Simulation summary

| Compound | System | Method | Remark | Thermochemical reaction threshold ΔE(0 K) [eV] |
|---|---|---|---|---|
| gas-phase dissociative ionization e⁻ + SnMe2(CF3) → SnMe2⁺ + CF3 + 2 e⁻ | - | ωB97M-V//ωB97X-D3(BJ) | not checked against measurements | 9.44 |
| the gas-phase dissociative electron attachment e⁻ + MoCl3(OiPr) → MoCl2(OiPr)⁻ + Cl | - | B2GP-PLYP-D3(BJ)//ωB97X-D3(BJ) | not checked against measurements | 1.90 |
| gas-phase dissociative electron attachment e⁻ + InMe(dmp) → In(dmp) + CH3⁻ | dmp: 3-dimethylaminopropyl | r2SCAN-D4//ωB97X-D3(BJ) | not checked against measurements | 1.34 |
| gas-phase ion-pair formation e⁻ + Hf(OEt)4 → Hf(OEt)3⁺ + OEt⁻ + e⁻ | - | PBE0-D3(BJ)//ωB97X-D3(BJ) | not checked against measurements | 9.20 |
| electron-impact cracking of PtF6 gas to PtF5⁺ + F + 2e⁻ | - | PBE0-D3(BJ)//ωB97X-D3(BJ) | not checked against measurements | 15.07 |
| reaction CCl2Br(g) + e⁻ → CCl2⁺(g) + Br⁻(g) + e⁻ | - | B2GP-PLYP-D3(BJ)//ωB97X-D3(BJ) | not checked against measurements | 8.05 |
| gas-phase dissociative ionization e⁻ + InH3(py) → InH3 + pyridine⁺ + 2 e⁻ | py: pyridine | PBE0-D3(BJ)//ωB97X-D3(BJ) | not checked against measurements | 9.75 |
| dipolar dissociation (DD) channel e + TiH2F → F⁻ + [TiH2]⁺ + e (gas phase, rearranged cation) | - | CCSD(T)//ωB97X-D3(BJ) | not checked against measurements | 10.26 |
| gas-phase dissociative electron attachment e⁻ + Co(acac)3 → Co(acac)2⁻ + acac | acac: acetylacetonato | r2SCAN-D4//ωB97X-D3(BJ) | not checked against measurements; a ground state's spin is unsure | 2.13 |
| gas-phase dissociative ionization e⁻ + MoCl3(NCMe) → MoCl2(NCMe) + Cl⁺ + 2 e⁻ | NCMe: acetonitrile | PBE0-D3(BJ)//ωB97X-D3(BJ) | not checked against measurements | 15.94 |
| gas-phase dissociative ionization e⁻ + SiMe2Br → SiMeBr + CH3⁺ + 2 e⁻ | - | r2SCAN-D4//ωB97X-D3(BJ) | not checked against measurements | 12.65 |
| the gas-phase dissociative ionization e⁻ + TeO2 → TeO⁺ + O + 2 e⁻ | - | r2SCAN-D4//ωB97X-D3(BJ) | not checked against measurements | 13.22 |